First-principles data

Task: estimate the HSE06 on r²SCAN geometries result for a hydroxyl's O at interstitial H (charge +1) in amorphous oxide with a metal composition of In:Ga:Zn = 5:1:6 (remark: such values missed their lab check; a learned potential made the glass; some sites aren't minima in HSE06; some sites include a lasting rearrangement of the glass).
Answer: mean magnitude of the ¹⁷O quadrupolar coupling constant C_Q over the 8 sites coordinated by 1 In and 2 Zn 4.95 MHz

Task: estimate the LAK on r²SCAN geometries result for the O atom (of those within 4 Å) whose 1s level changes most at an O vacancy (charge +2) in amorphous InGaZnO4 (remark: such values missed their lab check; a learned potential made the glass; some sites include a lasting rearrangement of the glass).
Answer: absolute value of C_Q(¹⁷O), averaged over 71 sites 3.49 MHz, lower end of the range of ¹⁷O C_Q magnitudes across 71 sites 0.96 MHz, maximum absolute nuclear quadrupole coupling constant C_Q of oxygen-17 among 71 sites 6.54 MHz, 1σ width of the distribution of oxygen-17 quadrupolar coupling (C_Q) magnitudes over 71 sites 1.34 MHz and mean magnitude of the ¹⁷O quadrupolar coupling constant C_Q over the 5 sites coordinated by 2 In and 1 Ga 4.44 MHz

Task: estimate the r²SCAN result for a hydroxyl's O at an O vacancy holding two H (charge +2) in In-Ga-O in the amorphous phase (In:Ga at. ratio 1:5) (remark: such values missed their lab check; a learned potential made the glass; some sites include a lasting rearrangement of the glass).
Answer: absolute value of C_Q(¹⁷O), averaged over 9 sites 5.90 MHz, lower end of the range of ¹⁷O C_Q magnitudes across 9 sites 4.08 MHz, maximum absolute nuclear quadrupole coupling constant C_Q of oxygen-17 among 9 sites 7.30 MHz and 1σ width of the distribution of oxygen-17 quadrupolar coupling (C_Q) magnitudes over 9 sites 1.07 MHz

Q: What does HSE06 on r²SCAN geometries give for the O atom (of those within 4 Å) whose 1s level changes most at an O vacancy (charge +2) in amorphous Ga-Zn oxide (Ga:Zn = 1:5) (remark: such values missed their lab check; a learned potential made the glass; some sites include a lasting rearrangement of the glass)?
A: The site-averaged ¹⁷O quadrupolar coupling magnitude abs(C_Q) over 3 sites bonded to 3 Zn is 3.64 MHz and the site-averaged ¹⁷O quadrupolar coupling magnitude abs(C_Q) over 7 sites bonded to 4 Zn is 2.14 MHz.